Task: estimate the SevenNet-l3i5 (machine-learned potential) result for Nb$_{4}$S$_{15}$Ta$_{2}$ in Cm.
Answer: Hill shear modulus 18.83 GPa, polycrystalline Young's modulus (Hill) 48.25 GPa, ν$_{VRH}$ 0.281, aggregate compressional wave velocity V$_{P}$ 3.871 km/s, polycrystalline transverse sound velocity 2.137 km/s and Debye temperature Θ$_{D}$ from the average sound velocity 248.3 K

Q: What does CHGNet 0.3.0 (machine-learned potential) give for BaO$_{2}$SV in P4/mmm?
A: The Hill shear modulus is 44.06 GPa, the polycrystalline Young's modulus (Hill) is 113.4 GPa, the elastic tensor component C$_{11}$ is 199.9 GPa, the elastic tensor component C$_{12}$ is 145.2 GPa, the elastic tensor component C$_{13}$ is 25.58 GPa and the elastic tensor component C$_{33}$ is 106.0 GPa.

Task: estimate the PET-OMat-S (machine-learned potential) result for AlCuTi$_{2}$ in P4/mmm.
Answer: Hill shear modulus 48.33 GPa, polycrystalline Young's modulus (Hill) 127.2 GPa, elastic tensor component C$_{11}$ 150.9 GPa, elastic tensor component C$_{12}$ 93.00 GPa, elastic tensor component C$_{13}$ 101.0 GPa and elastic tensor component C$_{33}$ 146.7 GPa

Q: What does PBE+D3 give for FMgPZn in P$\bar{6}$m2?
A: The Hill shear modulus is 32.57 GPa, the polycrystalline Young's modulus (Hill) is 85.64 GPa, the elastic tensor component C$_{11}$ is 130.7 GPa, the elastic tensor component C$_{12}$ is 78.64 GPa and the elastic tensor component C$_{13}$ is 27.48 GPa.

Task: estimate the PBEsol result for NaPSeTe in R3m.
Answer: Hill shear modulus 24.36 GPa, polycrystalline Young's modulus (Hill) 61.30 GPa, elastic tensor component C$_{11}$ 90.75 GPa, elastic tensor component C$_{12}$ 24.89 GPa and elastic tensor component C$_{13}$ 23.08 GPa

Q: What does PET-OMAD-S+D3(BJ) (machine-learned potential) give for Sb$_{2}$SeTe$_{2}$ in C2/m?
A: The Hill shear modulus is 15.43 GPa, the polycrystalline Young's modulus (Hill) is 41.19 GPa and the ν$_{VRH}$ is 0.335.

Task: estimate the PET-MAD-S 1.6 (machine-learned potential) result for PbPt$_{5}$Sb in P4/mmm.
Answer: Hill shear modulus 31.89 GPa, polycrystalline Young's modulus (Hill) 89.36 GPa, elastic tensor component C$_{11}$ 190.5 GPa, elastic tensor component C$_{12}$ 147.5 GPa, elastic tensor component C$_{13}$ 125.1 GPa and elastic tensor component C$_{33}$ 183.6 GPa

Q: What does SevenNet-l3i5 (machine-learned potential) give for CoNi$_{4}$Pt$_{2}$Ru in Pmmm?
A: The Hill shear modulus is 83.01 GPa, the polycrystalline Young's modulus (Hill) is 220.9 GPa, the ν$_{VRH}$ is 0.331, the aggregate compressional wave velocity V$_{P}$ is 5.025 km/s, the polycrystalline transverse sound velocity is 2.527 km/s and the Debye temperature Θ$_{D}$ from the average sound velocity is 363.2 K.